Relaxed structures from a DFT study of HI adsorbed on Si-terminated NiSi2(111) precovered with 15.6 Si per nm²

They can include metastable forms and reference structures, such as a clean host or a free molecule. Learned potentials proposed many of the starting structures, and made any amorphous part.

A slab (HINi36Si90), relaxed in rev-vdW-DF2 with the first 54 atoms held:
128
Lattice="11.5344 0 0 -5.7672 9.9891 0 0 0 30" pbc="T T F"
Si 0 2.22 6
Si 3.845 2.22 6
Si 7.69 2.22 6
Si -1.922 5.55 6
Si 1.922 5.55 6
Si 5.767 5.55 6
Si -3.845 8.879 6
Si 0 8.879 6
Si 3.845 8.879 6
Ni 1.922 1.11 6.785
Ni 5.767 1.11 6.785
Ni 9.612 1.11 6.785
Ni 0 4.44 6.785
Ni 3.845 4.44 6.785
Ni 7.69 4.44 6.785
Ni -1.922 7.769 6.785
Ni 1.922 7.769 6.785
Ni 5.767 7.769 6.785
Si 0 0 7.57
Si 3.845 0 7.57
Si 7.69 0 7.57
Si -1.922 3.33 7.57
Si 1.922 3.33 7.57
Si 5.767 3.33 7.57
Si -3.845 6.659 7.57
Si 0 6.659 7.57
Si 3.845 6.659 7.57
Si 1.922 1.11 9.139
Si 5.767 1.11 9.139
Si 9.612 1.11 9.139
Si 0 4.44 9.139
Si 3.845 4.44 9.139
Si 7.69 4.44 9.139
Si -1.922 7.769 9.139
Si 1.922 7.769 9.139
Si 5.767 7.769 9.139
Ni 0 0 9.924
Ni 3.845 0 9.924
Ni 7.69 0 9.924
Ni -1.922 3.33 9.924
Ni 1.922 3.33 9.924
Ni 5.767 3.33 9.924
Ni -3.845 6.659 9.924
Ni 0 6.659 9.924
Ni 3.845 6.659 9.924
Si 0 2.22 10.709
Si 3.845 2.22 10.709
Si 7.69 2.22 10.709
Si -1.922 5.55 10.709
Si 1.922 5.55 10.709
Si 5.767 5.55 10.709
Si -3.845 8.879 10.709
Si 0 8.879 10.709
Si 3.845 8.879 10.709
Si -1.892 3.322 12.273
Si 1.952 3.33 12.273
Si 5.795 3.321 12.279
Si 0.031 6.622 12.269
Si -3.822 6.661 12.284
Si 3.878 6.656 12.274
Si 1.951 9.935 12.279
Si -5.736 9.987 12.29
Si -1.904 9.976 12.282
Ni 7.732 2.169 13.011
Ni 0.008 8.816 13.042
Ni 0.027 2.234 13.069
Ni 3.865 2.228 13.07
Ni -1.896 5.546 13.079
Ni 1.968 5.542 13.076
Ni 5.785 5.549 13.077
Ni -3.818 8.879 13.092
Ni 3.886 8.866 13.097
Si 5.79 1.067 13.721
Si 7.71 4.399 13.738
Si 1.941 1.119 13.869
Si 9.661 1.101 13.858
Si 3.876 4.442 13.896
Si 0.04 4.454 13.868
Si -1.915 7.753 13.908
Si 1.953 7.758 13.869
Si 5.808 7.761 13.915
Si 7.722 2.123 15.35
Si 3.905 2.236 15.423
Si 0.038 2.269 15.427
Si -1.918 5.532 15.432
Si 5.823 5.547 15.44
Si 1.994 5.562 15.435
Si 0.007 8.786 15.395
Si -3.798 8.906 15.47
Si 3.91 8.88 15.463
Ni 5.794 0.979 15.971
Ni 7.694 4.294 15.996
Ni 9.687 1.102 16.223
Ni 1.954 1.15 16.223
Ni 0.057 4.475 16.223
Ni 1.969 7.761 16.234
Ni 3.924 4.438 16.293
Ni -1.941 7.72 16.33
Ni 5.861 7.755 16.322
Si 5.838 3.173 16.845
Si 3.909 0.038 16.913
Si 7.698 0.043 16.915
Si -1.918 3.366 16.887
Si 7.713 6.447 16.924
Si 0.065 0.037 16.998
Si 1.969 3.376 16.974
Si 0.041 6.695 16.989
Si 3.898 6.696 16.989
Si 9.664 1.494 18.631
Si 1.937 8.151 18.639
Si 1.946 1.502 18.666
Si 0.091 4.842 18.669
Si 3.885 4.841 18.681
Si -1.816 8.194 18.7
Si 5.818 8.186 18.724
Si 5.879 1.889 18.904
Si 7.757 5.252 19.024
Si 3.992 0.532 19.387
Si -1.91 3.803 19.359
Si 7.705 0.456 19.453
Si 0.024 0.464 19.641
Si 1.981 3.743 19.62
Si 3.856 7.107 19.591
Si 0.076 7.073 19.666
Si 5.838 4.071 19.797
Si -3.745 7.45 19.854
H -3.725 7.865 21.298
I 5.628 4.586 22.24

A slab (HINi36Si90), relaxed in rev-vdW-DF2 with the first 54 atoms held:
128
Lattice="11.5344 0 0 -5.7672 9.9891 0 0 0 30" pbc="T T F"
Si 0 2.22 6
Si 3.845 2.22 6
Si 7.69 2.22 6
Si -1.922 5.55 6
Si 1.922 5.55 6
Si 5.767 5.55 6
Si -3.845 8.879 6
Si 0 8.879 6
Si 3.845 8.879 6
Ni 1.922 1.11 6.785
Ni 5.767 1.11 6.785
Ni 9.612 1.11 6.785
Ni 0 4.44 6.785
Ni 3.845 4.44 6.785
Ni 7.69 4.44 6.785
Ni -1.922 7.769 6.785
Ni 1.922 7.769 6.785
Ni 5.767 7.769 6.785
Si 0 0 7.57
Si 3.845 0 7.57
Si 7.69 0 7.57
Si -1.922 3.33 7.57
Si 1.922 3.33 7.57
Si 5.767 3.33 7.57
Si -3.845 6.659 7.57
Si 0 6.659 7.57
Si 3.845 6.659 7.57
Si 1.922 1.11 9.139
Si 5.767 1.11 9.139
Si 9.612 1.11 9.139
Si 0 4.44 9.139
Si 3.845 4.44 9.139
Si 7.69 4.44 9.139
Si -1.922 7.769 9.139
Si 1.922 7.769 9.139
Si 5.767 7.769 9.139
Ni 0 0 9.924
Ni 3.845 0 9.924
Ni 7.69 0 9.924
Ni -1.922 3.33 9.924
Ni 1.922 3.33 9.924
Ni 5.767 3.33 9.924
Ni -3.845 6.659 9.924
Ni 0 6.659 9.924
Ni 3.845 6.659 9.924
Si 0 2.22 10.709
Si 3.845 2.22 10.709
Si 7.69 2.22 10.709
Si -1.922 5.55 10.709
Si 1.922 5.55 10.709
Si 5.767 5.55 10.709
Si -3.845 8.879 10.709
Si 0 8.879 10.709
Si 3.845 8.879 10.709
Si -1.896 3.322 12.269
Si 1.95 3.325 12.266
Si 5.797 3.322 12.275
Si 0.025 6.615 12.273
Si -3.823 6.652 12.281
Si 3.878 6.65 12.279
Si -5.74 9.986 12.284
Si -1.901 9.973 12.278
Si 1.95 9.959 12.282
Ni 7.728 2.203 13.047
Ni 0.016 8.819 13.033
Ni 0.026 2.23 13.057
Ni 3.863 2.223 13.063
Ni -1.909 5.529 13.093
Ni 1.964 5.532 13.076
Ni 5.795 5.535 13.091
Ni -3.817 8.878 13.086
Ni 3.877 8.871 13.085
Si 5.79 1.071 13.714
Si 1.938 1.12 13.856
Si 9.656 1.11 13.856
Si 0.037 4.444 13.871
Si 3.875 4.433 13.895
Si 7.709 4.409 13.861
Si -1.907 7.749 13.877
Si 1.954 7.752 13.86
Si 5.797 7.762 13.887
Si 3.903 2.224 15.411
Si 7.724 2.182 15.399
Si 0.043 2.259 15.411
Si -1.905 5.523 15.436
Si 1.993 5.545 15.433
Si 5.811 5.542 15.441
Si 0.026 8.791 15.381
Si -3.798 8.916 15.441
Si 3.893 8.888 15.446
Ni 5.808 0.986 15.957
Ni 1.955 1.146 16.212
Ni 9.684 1.11 16.211
Ni 0.055 4.462 16.232
Ni 1.973 7.744 16.228
Ni 7.695 4.345 16.256
Ni 3.925 4.421 16.295
Ni -1.911 7.73 16.283
Ni 5.83 7.77 16.28
Si 7.716 6.581 16.837
Si 3.917 0.029 16.884
Si 7.705 0.026 16.894
Si 5.803 3.137 16.887
Si 0.059 0.031 16.98
Si -1.865 3.341 16.953
Si 1.97 3.363 16.978
Si 0.048 6.684 16.992
Si 3.896 6.682 16.996
Si 1.922 1.448 18.649
Si 9.66 1.444 18.631
Si 1.923 8.082 18.628
Si 0.053 4.768 18.665
Si 3.864 4.794 18.686
Si -1.831 8.098 18.668
Si 5.791 8.102 18.692
Si 7.751 4.964 18.761
Si 5.836 1.797 18.927
Si 3.949 0.427 19.351
Si 7.693 0.389 19.416
Si -1.889 3.702 19.534
Si 0.022 0.372 19.613
Si 1.958 3.678 19.619
Si 3.838 7.048 19.614
Si 0.061 6.996 19.66
Si -3.767 7.186 19.671
Si 5.828 3.988 19.777
H -3.743 7.41 21.163
I 5.765 4.624 22.194

A slab (HINi36Si90), relaxed in rev-vdW-DF2 with the first 54 atoms held:
128
Lattice="11.5344 0 0 -5.7672 9.9891 0 0 0 30" pbc="T T F"
Si 0 2.22 6
Si 3.845 2.22 6
Si 7.69 2.22 6
Si -1.922 5.55 6
Si 1.922 5.55 6
Si 5.767 5.55 6
Si -3.845 8.879 6
Si 0 8.879 6
Si 3.845 8.879 6
Ni 1.922 1.11 6.785
Ni 5.767 1.11 6.785
Ni 9.612 1.11 6.785
Ni 0 4.44 6.785
Ni 3.845 4.44 6.785
Ni 7.69 4.44 6.785
Ni -1.922 7.769 6.785
Ni 1.922 7.769 6.785
Ni 5.767 7.769 6.785
Si 0 0 7.57
Si 3.845 0 7.57
Si 7.69 0 7.57
Si -1.922 3.33 7.57
Si 1.922 3.33 7.57
Si 5.767 3.33 7.57
Si -3.845 6.659 7.57
Si 0 6.659 7.57
Si 3.845 6.659 7.57
Si 1.922 1.11 9.139
Si 5.767 1.11 9.139
Si 9.612 1.11 9.139
Si 0 4.44 9.139
Si 3.845 4.44 9.139
Si 7.69 4.44 9.139
Si -1.922 7.769 9.139
Si 1.922 7.769 9.139
Si 5.767 7.769 9.139
Ni 0 0 9.924
Ni 3.845 0 9.924
Ni 7.69 0 9.924
Ni -1.922 3.33 9.924
Ni 1.922 3.33 9.924
Ni 5.767 3.33 9.924
Ni -3.845 6.659 9.924
Ni 0 6.659 9.924
Ni 3.845 6.659 9.924
Si 0 2.22 10.709
Si 3.845 2.22 10.709
Si 7.69 2.22 10.709
Si -1.922 5.55 10.709
Si 1.922 5.55 10.709
Si 5.767 5.55 10.709
Si -3.845 8.879 10.709
Si 0 8.879 10.709
Si 3.845 8.879 10.709
Si -1.899 3.317 12.277
Si 1.946 3.316 12.277
Si 5.791 3.317 12.276
Si -3.822 6.646 12.277
Si 0.023 6.646 12.277
Si 3.868 6.646 12.279
Si -5.744 9.976 12.279
Si -1.899 9.975 12.276
Si 1.946 9.976 12.278
Ni 0.024 2.208 13.067
Ni 3.869 2.207 13.062
Ni 7.712 2.207 13.066
Ni -1.901 5.537 13.067
Ni 1.945 5.536 13.067
Ni 5.79 5.536 13.067
Ni -3.822 8.867 13.067
Ni 0.023 8.867 13.066
Ni 3.868 8.866 13.07
Si 1.948 1.098 13.86
Si 5.79 1.097 13.863
Si 9.636 1.098 13.861
Si 0.022 4.427 13.863
Si 3.868 4.424 13.861
Si 7.713 4.426 13.864
Si -1.899 7.756 13.863
Si 1.944 7.755 13.862
Si 5.792 7.755 13.862
Si 0.043 2.197 15.419
Si 3.889 2.196 15.412
Si 7.73 2.198 15.418
Si -1.883 5.527 15.419
Si 1.964 5.524 15.418
Si 5.807 5.526 15.418
Si -3.805 8.857 15.419
Si 0.039 8.855 15.418
Si 3.886 8.856 15.422
Ni 1.976 1.085 16.219
Ni 5.816 1.082 16.226
Ni 9.663 1.086 16.223
Ni 0.047 4.413 16.225
Ni 3.894 4.408 16.22
Ni 7.736 4.412 16.226
Ni -1.875 7.743 16.226
Ni 1.969 7.738 16.223
Ni 5.816 7.741 16.224
Si -1.879 3.307 16.972
Si 1.966 3.305 16.968
Si 5.811 3.305 16.971
Si -3.801 6.634 16.97
Si 0.042 6.634 16.972
Si 3.889 6.63 16.964
Si -5.718 9.966 16.962
Si -1.878 9.964 16.971
Si 1.969 9.963 16.954
Si 1.872 1.149 18.632
Si 5.694 1.154 18.638
Si 9.553 1.152 18.635
Si -0.057 4.473 18.639
Si 3.787 4.468 18.633
Si 7.631 4.473 18.639
Si -1.98 7.805 18.639
Si 1.859 7.8 18.635
Si 5.711 7.802 18.639
Si 3.786 0.032 19.599
Si 7.622 0.039 19.557
Si 11.484 0.037 19.565
Si 1.869 3.362 19.594
Si 5.711 3.367 19.599
Si 9.558 3.365 19.595
Si -0.057 6.691 19.595
Si 3.788 6.687 19.573
Si 7.637 6.691 19.59
I 3.2 9.351 22.653
H 3.931 9.006 24.087

A slab (HINi36Si90), relaxed in rev-vdW-DF2 with the first 54 atoms held:
128
Lattice="11.5344 0 0 -5.7672 9.9891 0 0 0 30" pbc="T T F"
Si 0 2.22 6
Si 3.845 2.22 6
Si 7.69 2.22 6
Si -1.922 5.55 6
Si 1.922 5.55 6
Si 5.767 5.55 6
Si -3.845 8.879 6
Si 0 8.879 6
Si 3.845 8.879 6
Ni 1.922 1.11 6.785
Ni 5.767 1.11 6.785
Ni 9.612 1.11 6.785
Ni 0 4.44 6.785
Ni 3.845 4.44 6.785
Ni 7.69 4.44 6.785
Ni -1.922 7.769 6.785
Ni 1.922 7.769 6.785
Ni 5.767 7.769 6.785
Si 0 0 7.57
Si 3.845 0 7.57
Si 7.69 0 7.57
Si -1.922 3.33 7.57
Si 1.922 3.33 7.57
Si 5.767 3.33 7.57
Si -3.845 6.659 7.57
Si 0 6.659 7.57
Si 3.845 6.659 7.57
Si 1.922 1.11 9.139
Si 5.767 1.11 9.139
Si 9.612 1.11 9.139
Si 0 4.44 9.139
Si 3.845 4.44 9.139
Si 7.69 4.44 9.139
Si -1.922 7.769 9.139
Si 1.922 7.769 9.139
Si 5.767 7.769 9.139
Ni 0 0 9.924
Ni 3.845 0 9.924
Ni 7.69 0 9.924
Ni -1.922 3.33 9.924
Ni 1.922 3.33 9.924
Ni 5.767 3.33 9.924
Ni -3.845 6.659 9.924
Ni 0 6.659 9.924
Ni 3.845 6.659 9.924
Si 0 2.22 10.709
Si 3.845 2.22 10.709
Si 7.69 2.22 10.709
Si -1.922 5.55 10.709
Si 1.922 5.55 10.709
Si 5.767 5.55 10.709
Si -3.845 8.879 10.709
Si 0 8.879 10.709
Si 3.845 8.879 10.709
Si -1.903 3.31 12.276
Si 1.942 3.311 12.274
Si 5.786 3.312 12.274
Si -3.822 6.646 12.278
Si 0.02 6.642 12.273
Si 3.867 6.646 12.273
Si -5.736 9.976 12.279
Si -1.893 9.972 12.274
Si 1.95 9.972 12.273
Ni 0.019 2.206 13.071
Ni 3.864 2.203 13.063
Ni 7.705 2.201 13.064
Ni -1.904 5.529 13.072
Ni 1.943 5.531 13.075
Ni 5.784 5.532 13.078
Ni -3.81 8.866 13.067
Ni 0.03 8.861 13.073
Ni 3.877 8.867 13.071
Si 5.805 7.758 13.847
Si 1.943 1.095 13.866
Si 5.783 1.094 13.861
Si 9.63 1.1 13.862
Si 0.017 4.419 13.868
Si 3.865 4.41 13.86
Si 7.708 4.415 13.859
Si -1.895 7.75 13.863
Si 1.955 7.756 13.85
Si 0.031 2.196 15.427
Si 3.873 2.189 15.416
Si 7.712 2.186 15.416
Si -1.908 5.508 15.417
Si 1.954 5.518 15.408
Si 5.794 5.516 15.418
Si -3.791 8.854 15.425
Si 0.04 8.859 15.411
Si 3.893 8.863 15.416
Ni 1.969 1.086 16.23
Ni 5.799 1.08 16.22
Ni 9.651 1.093 16.222
Ni 3.871 4.394 16.241
Ni 7.712 4.4 16.216
Ni -1.863 7.732 16.249
Ni 1.988 7.762 16.247
Ni 5.845 7.755 16.223
Ni 0.032 4.41 16.261
Si 0.071 6.635 16.814
Si 3.92 6.629 16.819
Si -1.906 3.302 16.977
Si 1.945 3.292 16.992
Si 5.791 3.29 16.974
Si -3.801 6.613 16.97
Si -5.736 9.969 16.964
Si -1.888 9.957 16.979
Si 1.952 9.977 16.972
Si 9.477 1.044 18.639
Si 1.791 1.053 18.64
Si 5.625 1.061 18.638
Si 7.544 4.383 18.644
Si 5.584 7.699 18.641
Si -0.133 4.375 18.67
Si 3.698 4.359 18.656
Si -2.088 7.73 18.656
Si 1.694 7.696 18.683
Si 3.644 6.59 19.48
Si 1.777 3.239 19.622
Si 9.461 3.247 19.585
Si 5.625 3.258 19.596
Si -0.221 6.579 19.581
Si 7.515 6.604 19.568
Si -2.068 9.938 19.603
Si 1.771 9.925 19.576
Si 5.63 9.915 19.576
H -0.3 6.533 21.091
I 3.613 6.506 22.011
